the gas-phase silylation reaction Rh(CH2CHCH2)3 + SiHCl3 → Rh(CH2CHCH2)2(SiCl3) + CH3CHCH2 was studied in ωB97X-D3(BJ), where its Δ_rS(298 K, 1 bar) equals 11.9 J/(mol K) and its ZPE correction to ΔH_rxn equals 2.0 kJ mol⁻¹.

the gas-phase reaction MoO2Br2 + Si(OCH3)(OSiH3)3 → MoO2(CH3O)Br + SiBr(OSiH3)3 (second reactant: a molecular model of a methoxy group; surface modeled: silica) was studied in ωB97X-D3(BJ), where its Δ_rS(298 K, 1 bar) equals 9.5 J/(mol K) and its ZPE correction to ΔH_rxn equals -1.6 kJ mol⁻¹.